Computed values

reaction CH2CHCO* + O* → CHCHCO* + OH* on the Ni(111) surface by harmonic transition-state theory on r2SCAN+rVV10//rev-vdW-DF2 (remark: the same calculation in rev-vdW-DF2 missed its lab check on barriers) → log10 of the forward reaction rate per site in s⁻¹ at unit coverages and 200 °C 1.6, log10 of the forward reaction rate per site in s⁻¹ at unit coverages and 300 °C 3.7, log10 of the forward reaction rate per site in s⁻¹ at unit coverages and 400 °C 5.1, base-10 logarithm of the per-site reverse rate constant in s⁻¹ at 300 °C and unit coverages 1.8